DFT results

crystal & case & theory & remark & Bader charge of H [e] \\
\hline
hydrogen interstitial in low-density a-InGaZnO$_{4}$ with a density of 5.53 g cm⁻³ & charge 0, with H bonded to Zn at 1.79 Å, Zn at 1.82 Å, and 2.31 Å from the nearest O & r2SCAN & a learned potential made the glass & -0.21 \\